Computed values

Calculations on a (100) slab of CaLa2Pd2 (P4/mbm) (11.9-Å-thick slab) with r2SCAN yield a surface energy σ of 0.91 J/m^2.

Calculations on a V_Mg^{0} center in MgCd2SSe2 (Immm) (30-atom supercell, elemental reference states) with HSE06 (remark: doubtful: it includes the strain energy of another functional's geometry) yield a defect formation energy of 4.86 eV.

Calculations on the (11-20) surface of Ge2Si7C (R3m) (3.7 Å film) with r2SCAN yield a mean nearest-neighbor separation of 2.179 Å, a vertical distance between the film's topmost and bottommost nuclei of 3.432 Å and a min. internuclear distance of 1.831 Å.

With optB88-vdW, we obtain for a neutral Ge-on-Zn antisite in SrMgZnGe2 (I-4m2) (25-atom cell) a D(E) averaged from about 0.4 eV below to about 0.4 eV above E_F of 0.350 states/eV per atom.

With r2SCAN, we obtain for ZrTiSn (I4/mmm) (remark: doubtful) a G_H of 53.93 GPa, a VRH-averaged elastic modulus E of 139.3 GPa, a single-crystal elastic constant C11 of 144.4 GPa, a single-crystal elastic constant C12 of 104.5 GPa, a single-crystal elastic constant C13 of 72.20 GPa and a single-crystal elastic constant C33 of 223.2 GPa.

Calculations on a Cu_Mg center (12-fold site) in Mg2Si (magnesium silicide) (Pnma) (sublattice concentration 1/16) with HSE06 yield a ΔE_sub of 0.33 eV.

Calculations on a (100) film of CaZn2GaSi (about 8 Å thick (on the ordered crystal's own axes), with La for the outermost Ca) with PBEsol yield a WF of 3.69 eV.

Calculations on a (100) slab of WTi3C4 (I4/mmm) (4.3-Å-thick slab) with PBEsol (remark: doubtful) yield a D(E) averaged from about 0.2 eV below to about 0.2 eV above E_F of 0.403 states/eV per atom.